Task: estimate the r²SCAN+rVV10 result for C₁₄H₁₁O₄Rb (C2/c).
Answer: hole density of states mass 4.7 m_e, effective density of valence states at 300 K 2.6e+20 per cm³ and distance to the next valence band 0.00 eV

Q: What does r²SCAN+rVV10 give for AgMg₃Cl₈ (C2/m)?
A: The hole density of states mass is 2.5 m_e, the effective density of valence states at 300 K is 1e+20 per cm³ and the distance to the next valence band of its spin is 0.04 eV.